Calculated properties

* unpassivated silicon (100) in the p(2×2) tilted-dimer structure, Si atom (bonded to 2 C and 2 Cl) of intact adsorbed SiMe2Cl2, adsorbed at an areal density of 0.85/nm²: r2SCAN ΔSCF on r2SCAN+rVV10 geometries (remark: its lab check passed, but had no case like this; at best metastable, as a reacted form is lower; less sure, as electrons probably drifted into a level that the hole pulls down) core-level Si 2p3/2 binding energy (from the vacuum level of the adsorbate-free surface, calibrated to one measured line) 107.72 eV, core-level Si 2p3/2 binding-energy shift (relative to the substrate's own line) 3.47 eV, final-state (screening) part of the Si 2p3/2 shift (relative to the substrate's own line) 1.51 eV